Calculated properties

Formula, Space group, Case, Method, Remark, Result, experiment
CsRbLiGaAs2(001) slab, #12, -, "HSE06, as a correction to r²SCAN+rVV10", -, HSE06 ionization potential 1.65 eV; depth of the HSE06 conduction band edge below the vacuum level at the most stable surface -0.06 eV, -
NiHfF7(001) slab, #4, -, "HSE06, as a correction to r²SCAN+rVV10", -, HSE06 ionization potential 12.04 eV; depth of the HSE06 conduction band edge below the vacuum level at the most stable surface 8.93 eV, -
La3Ga3Al2HfO14, P321, "(10-10) surface, against: SiC", "HSE06, as a correction to r²SCAN", -, HSE06 ionization potential 7.43 eV; depth of the HSE06 conduction band minimum below the vacuum level 1.44 eV, -
WSeS (tungsten sulfoselenide), #164, (0001) surface plane, "HSE06, as a correction to r²SCAN+rVV10", about 0.7 eV less on a face of like energy, HSE06 ionization potential 5.38 eV; depth of the HSE06 conduction band minimum below the vacuum level 4.27 eV, -
MnO2 (manganese dioxide), #62, (301) surface plane, "HSE06, as a correction to r²SCAN+rVV10", -, HSE06 ionization potential 8.94 eV; depth of the HSE06 conduction band edge below the vacuum level at the most stable surface 6.53 eV, "MnO2 (β, P42/mnm): electron affinity 5.29 eV (pyrolytic, n-type, high vacuum after heat treatment)"
BSe (boron monoselenide), #194, (0001) surface plane, "HSE06, as a correction to r²SCAN+rVV10", -, HSE06 ionization potential 5.27 eV; depth of the HSE06 conduction band edge below the vacuum level at the most stable surface 3.14 eV, -
K2Hf(PO4)2(0001) slab, #147, -, "HSE06, as a correction to r²SCAN+rVV10", -, HSE06 ionization potential 6.73 eV; depth of the HSE06 conduction band minimum below the vacuum level -0.16 eV, -
Sn3(SO4)2(SeO4)4(001) slab, #2, -, "HSE06, as a correction to r²SCAN+rVV10", -, HSE06 ionization potential 10.52 eV; depth of the HSE06 conduction band edge below the vacuum level at the most stable surface 6.25 eV, -
RbKNa2Bi2Si2O7(CO3)2(001) slab, #3, against: Si, "HSE06, as a correction to r²SCAN+rVV10", -, HSE06 ionization potential 5.06 eV; depth of the HSE06 conduction band minimum below the vacuum level 0.15 eV, -
Ho2MgGeO6, P21/c, "(11-2) surface, against: GaAs", "HSE06, as a correction to r²SCAN", 4f levels left out, HSE06 ionization potential 8.11 eV; depth of the HSE06 conduction band minimum below the vacuum level 1.40 eV, -
ordered CdSiSb0.5As1.5(110) slab, #5, against: TiO2, "HSE06, as a correction to r²SCAN+rVV10", -, HSE06 ionization potential 5.14 eV; depth of the HSE06 conduction band minimum below the vacuum level 4.01 eV, -
AsP3S6(010) slab, #7, against: water, "HSE06, as a correction to r²SCAN+rVV10", -, HSE06 ionization potential 6.29 eV; depth of the HSE06 conduction band minimum below the vacuum level 3.37 eV, -
Cd6Zn(SH)S6Cl(010) slab, #31, -, "HSE06, as a correction to r²SCAN+rVV10", about 1.0 eV less on a face of like energy, HSE06 ionization potential 7.60 eV; depth of the HSE06 conduction band minimum below the vacuum level 5.16 eV, -
MgO (magnesium oxide), -, "(100) surface plane, against: Si", "HSE06, as a correction to r²SCAN+rVV10", -, HSE06 ionization potential 6.09 eV; depth of the HSE06 conduction band minimum below the vacuum level -0.59 eV, "ionisation energy 6.7 eV (rock-salt, (100) face); MgO (Fm-3m): electron affinity 0.85 eV"
Rb2WS4, C2/m, "(100) surface, against: water", "HSE06, as a correction to r²SCAN+rVV10", -, HSE06 ionization potential 5.24 eV; depth of the HSE06 conduction band minimum below the vacuum level 2.52 eV, -
GaTi2VO8(010) slab, #64, -, "HSE06, as a correction to r²SCAN+rVV10", -, HSE06 ionization potential 8.24 eV; depth of the HSE06 conduction band minimum below the vacuum level 5.81 eV, -